Task: estimate the PBE result for BaCaNI (Pmm2) (at 1 GPa).
Answer: theoretical band gap E_g 0.00 eV

Q: What does PBE give for CuGaO₂ (P3m1)?
A: The formation enthalpy is -1.03 eV per atom.

Q: What does PBEsol give for Pd₂BC₂ (I4/mmm)?
A: The average volume per atom is 10.9 Å3/atom.

Q: What does PBE give for IrCoCuAl (F-43m)?
A: The crystal density is 11.17 g/cc, the mean nearest-neighbour distance is 2.545 Å, the lattice parameter a is 5.878 Å and the average Cu-site bond length (8 nearest neighbors) is 2.545 Å.

Task: estimate the PET-OMAD-S+D3(BJ) (machine-learned potential) result for Ga₆P₄SbAs (Cm).
Answer: G_VRH 42.44 GPa, aggregate Young's modulus Y (VRH) 107.2 GPa, Hill-averaged Poisson ratio 0.263, hardness (Vickers, empirical estimate) 6.409 GPa, longitudinal sound speed in the polycrystalline material 5.210 km/s and aggregate shear-wave velocity V_S 2.957 km/s

Task: estimate the SevenNet-0+D3(BJ) (machine-learned potential) result for Pb₂BiTaO₆ (Amm2) (+3.38% [001]/[100] shear strain).
Answer: energy relative to the unstrained structure 0.190 meV atom⁻¹ and shear stress 0.154 GPa

Task: estimate the PBE+U result for Cu₂ScAlO₄ (C2/m) (cell parameters taken from Cu₂InAlO₄).
Answer: theoretical smallest direct gap 2.090 eV

Q: What does vdW-DF-cx give for SnSiO₄ (Cmmm) (cell parameters taken from GeSiO₄)?
A: The theoretical band gap E_g is 3.36 eV.

Task: estimate the PBE result for Li₂TaNbO₆ (R-3).
Answer: theoretical smallest direct gap 2.948 eV

Task: estimate the PBEsol result for AlZrCN (P4/mmm) (+0.75% biaxial strain in the (001) plane).
Answer: mean density of states in a window of roughly ±0.2 eV centred on E_F 0.248 states/eV per atom, energy relative to the unstrained structure 1.892 meV atom⁻¹ and mean in-plane stress (negative in compression) 3.786 GPa

Q: What does PET-OMat-S (machine-learned potential) give for K2PO3F (Pnma) (-1.2% uniaxial strain along [100])?
A: The energy relative to the unstrained structure is 0.258 meV atom⁻¹ and the σ (uniaxial, tension positive) is -0.410 GPa.

Task: estimate the r2SCAN result for Cd₂Mn₂O₇ (Fd-3m).
Answer: net magnetic moment μ 0.36 Bohr magnetons per atom

Task: estimate the r2SCAN+D3(BJ) result for SnWS3Se (P3m1) (-1% biaxial strain in the (0001) plane).
Answer: strain component in the direction normal to (0001) 0.366 %

Task: estimate the PET-OMat-S (machine-learned potential) result for Y₃Sc₃GaN₇ (R3m).
Answer: compression modulus 172 GPa

Task: estimate the PBEsol result for Ca₂Hf₂SiCl₅ (Immm) (remark: doubtful).
Answer: mean density of states in a window of roughly ±0.2 eV centred on E_F 0.219 states/eV per atom

Q: What does PBEsol give for Ti₂HfCN₂ (P3m1) ((11-20)-plane biaxial strain: -1.5%)?
A: The lattice parameter a is 3.054 Å, the c is 7.373 Å, the crystal density is 8.659 g/cc, the mean nearest-neighbour distance is 2.121 Å, the distance from carbon to the closest atom in its first coordination shell is 2.121 Å and the longest C–X distance (X = first-shell neighbor) is 2.210 Å.